Q: What does r2SCAN+rVV10 give for the (1 0 3) surface of CuInSnSe₄ (copper indium tin selenide) (I-4, tetragonal) (remark: may be polar)?
A: The γ_surf is 0.6 J m⁻².

Q: What does r2SCAN give for CuAlTeS(2 0 -1) (Cc, monoclinic)?
A: The γ_surf is 0.5 J m⁻².

Task: estimate the r2SCAN result for Sr₂CaLa₂Zr₃O₁₂(-1 1 2) (P1, triclinic).
Answer: γ_surf 1.2 J m⁻²

Q: What does r2SCAN+rVV10 give for the (0 0 1) surface of Cu₂BeSnTe₄ (copper beryllium tin telluride) (I-42m, tetragonal)?
A: The γ_surf is 0.5 J m⁻².

Q: What does r2SCAN give for the (0 0 1) surface of Sc-Tc compound Sc₅Tc (C2/m, monoclinic)?
A: The γ_surf is 1.2 J m⁻².

Q: What does r2SCAN+rVV10 give for the (111) surface of chalcopyrite CuInS2 (I-42d) (remark: may be polar)?
A: The γ_surf is 0.8 J m⁻².

Q: What does r2SCAN+rVV10 give for HgAu₂SiTeSe₃(0 0 1) (Cm, monoclinic) (remark: may be polar)?
A: The γ_surf is 0.5 J m⁻².

Q: What does r2SCAN+rVV10 give for ZnAlSbTe(1 0 0) (Pmm2, orthorhombic)?
A: The γ_surf is 0.6 J m⁻².

Task: estimate the r2SCAN+rVV10 result for the (0 0 1) surface of TlLaI (thallium lanthanum iodide) (P4/nmm, tetragonal).
Answer: γ_surf 0.3 J m⁻²

Task: estimate the r2SCAN result for CN(2 1 0) (Pnnm, orthorhombic) (remark: may be polar).
Answer: γ_surf 0.9 J m⁻²

Task: estimate the r2SCAN+U result for the (110) surface of Li2FeScSi4O12 (C2).
Answer: γ_surf 0.9 J m⁻²

Q: What does r2SCAN give for the (0 0 1) surface of LaMn₂P₂ (lanthanum manganese phosphide) (I4/mmm, tetragonal)?
A: The γ_surf is 1.0 J m⁻².

Q: What does r2SCAN give for the (10-14) surface of Y2SiTe (R-3m)?
A: The γ_surf is 0.7 J m⁻².

Task: estimate the r2SCAN result for the (11-1) surface of Ca2(O2)F2 (C2/m).
Answer: γ_surf 0.6 J m⁻²

Task: estimate the r2SCAN result for ScSbTe(0 0 1) (Pnma, orthorhombic) (remark: perhaps lowered by a distortion).
Answer: γ_surf 0.5 J m⁻²

Task: estimate the r2SCAN+rVV10 result for the (20-1) surface of Cu2ZnSnTe2Se2 (C2).
Answer: γ_surf 0.5 J m⁻²

Task: estimate the r2SCAN+rVV10 result for the (02-21) surface of Fe₁₂As₅ (iron arsenide) (R32, rhombohedral).
Answer: γ_surf 1.5 J m⁻²

Q: What does r2SCAN give for Sc₃CO₂(0 1 0) (Immm, orthorhombic)?
A: The γ_surf is 1.4 J m⁻².

Q: What does r2SCAN+rVV10 give for the (001) surface of CsAgTe3 (C2/c)?
A: The γ_surf is 0.2 J m⁻².

Task: estimate the r2SCAN result for the (120) surface of Cd5OS4 (I-4).
Answer: γ_surf 0.5 J m⁻²

Task: estimate the r2SCAN result for the (0 0 1) surface of Cu₁₂Al₃Si (copper aluminum silicide) (P4/mmm, tetragonal).
Answer: γ_surf 1.7 J m⁻²

Q: What does r2SCAN give for the (0 0 1) surface of Zr-Ru-Ga compound Zr₂RuGa₃ (Pm, monoclinic)?
A: The γ_surf is 1.5 J m⁻².

Task: estimate the r2SCAN result for spinel manganese thiochromite(3 1 1) (Fd-3m, cubic).
Answer: γ_surf 1.0 J m⁻²

Task: estimate the r2SCAN result for the (110) surface of CdRh2S4 (Fd-3m) (remark: may be polar).
Answer: γ_surf 1.1 J m⁻²

Q: What does r2SCAN give for the (011) surface of Ga (C2/c)?
A: The γ_surf is 0.5 J m⁻².
When Ga (Cmce) is measured, the mean surface energy is 0.77 J/m² (293 K).

Q: What does r2SCAN+rVV10 give for BaPbCl₂F₂(1 0 1) (P4mm, tetragonal)?
A: The γ_surf is 0.5 J m⁻².

Q: What does r2SCAN give for the (110) surface of SrCu3Ru4O12 (Im-3)?
A: The γ_surf is 1.5 J m⁻².

Task: estimate the r2SCAN+rVV10 result for Sr₂OTe(0 0 1) (P4/nmm, tetragonal).
Answer: γ_surf 0.4 J m⁻²

Q: What does r2SCAN give for the (0 0 1) surface of macedonite (lead titanate) (remark: may be polar)?
A: The γ_surf is 2.2 J m⁻².

Task: estimate the r2SCAN result for the (001) surface of CaNb2O(P4O13)(P2O7) (C2/m) (remark: may be polar).
Answer: γ_surf 0.9 J m⁻²

Q: What does r2SCAN give for the (21-31) surface of Y-Co compound YCo₅ (P6/mmm, hexagonal)?
A: The γ_surf is 2.0 J m⁻².

Q: What does r2SCAN give for the (11-20) surface of Ba₃Ta₂O₈ (barium tantalum oxide) (R-3m, rhombohedral)?
A: The γ_surf is 0.7 J m⁻².